Calculated properties

HSE06 predicts that monoclinic TlSrMg3V3O12 (#15) (temperature: 300) has a component of the lattice thermal conductivity tensor along c at room temperature (DFT-HSE06, BTE) of 1.74 W/mK. r2SCAN+rVV10 predicts that the trigonal PtSn3Se4S4(01-14) surface (#164) has a surface formation energy of 0.54 J/m^2. r²SCAN gives tetragonal KBa3Ti2Nb2O12 (#115) a ΔEf of -3.19 eV/atom. r2SCAN+rVV10 predicts that the monoclinic Mg2Cd2Te3Se(11-1) surface (#5) has a surface formation energy of 0.44 J/m^2. r2SCAN+rVV10 gives monoclinic Cs2Cd2Te3 (#15) a ΔEf of -0.91 eV/atom. r²SCAN gives tetragonal NaFe2As2 (#139) an atomic volume of 19.4 Å³/atom. r²SCAN predicts that YPtRh2O6 (Cmmm) has a B0 of 217 GPa. r²SCAN predicts that the NbO-type MoN(211) surface has a surface formation energy of 1.93 J/m^2. GGA-PBEsol gives LiCa2Ni3H9 (P-3m1) a magnetic moment of 0.00 μB per atom. r2SCAN+U gives triclinic Cr2Ti3GeO11 (#2) (remark: without LO-TO splitting) a top zone-centre optical mode of 807 cm-1. r²SCAN predicts that cubic MnCoRhGa (#216) has a modulus of rigidity (G) of 82 GPa and an E-modulus of 213 GPa. r²SCAN predicts that orthorhombic Rb2Mo2O7 (#64) has a mass density of 3.85 g/cm³ and a cohesive energy (E_coh) of 5.19 eV/atom. r²SCAN predicts that tetragonal MgHg2 (#139) has a mass density of 10.84 g/cm³, a cohesive energy (E_coh) of 1.01 eV/atom and a density of states at the Fermi level of 0.255 per eV per atom. r2SCAN+rVV10 predicts that hexagonal TbCo3B2 (#191) has a B0 of 214 GPa. r²SCAN predicts that Y3N2S (P-3m1) has a mass density of 5.43 g/cm³, an E_compound − E_competing phases of 6 meV atom⁻¹, a cohesive energy (E_coh) of 6.20 eV/atom and a density of states at the Fermi level of 0.20 per eV per atom. r²SCAN predicts that monoclinic TiC2 (#15) has a magnetic moment of 0.00 μB per atom. Experimentally, MoS2 (P63/mmc) has a thermal conductivity of 50 W/(m K) (in the basal plane, bulk). r2SCAN+D4 gives 2H-MoS2 (temperature: 300) a κL along the highest-κ direction at room temperature (r2SCAN, BTE) of 98.01 W/mK, a mean κ_lat at room temperature with no phonon–isotope scattering (r2SCAN phonon BTE) of 79.78 W/mK, a proportion of heat-carrying phonon scattering due to four-phonon interactions in an r2SCAN BTE calculation at room temperature of 2.8 %, a r2SCAN BTE mean free path Λ50 at 50% thermal conductivity accumulation at room temperature of 156.2 nm, a κL along a at room temperature (BTE, r2SCAN) of 98.01 W/mK and a r2SCAN lattice thermal conductivity κL in the b direction at room temperature from the phonon Boltzmann equation of 98.01 W/mK. Boltzmann equation in PET-MAD, on a structure that the potential relaxed and DFT didn't predicts that Ag2CdSiSe4 (Pmn21) (temperature: 300) has an avg. phonon linewidth/frequency (300 K, BTE, ML potential) of 8.51 %. r2SCAN+rVV10 predicts that the monoclinic Te3Se3(021) surface (#8) has a surface formation energy of 0.10 J/m^2. r2SCAN, of the electrons alone, at long wavelengths gives tetragonal LuTaO4 (#88) a birefringence Δn of 0.056 and a refr. index of 2.088. r2SCAN+D4 predicts that rhombohedral Sb8Se3 (#166) has a mass density of 6.21 g/cm³, an E_compound − E_competing phases of 22 meV atom⁻¹ and a density of states at the Fermi level of 0.06 per eV per atom. r2SCAN+rVV10 predicts that the trigonal Au2Zn3(01-11) surface (#164) has a workfunction of 4.46 eV. r2SCAN+rVV10 predicts that rhombohedral Y2Ir3Si (#166) has a ΔEf of -1.00 eV/atom. r²SCAN gives SrY2B15H2 (I4/mmm) a reflectance contrast between polarisations at 633 nm of 2 points, a mean interband contribution to Im ε between 800 and 2500 nm of 14.9, an average C_abs/V of a small sphere in water (λ = 700–1350 nm) of 27.7 μm² per μm³ and an average C_abs/V of a small sphere in water (λ = 400–700 nm) of 6.5 μm² per μm³.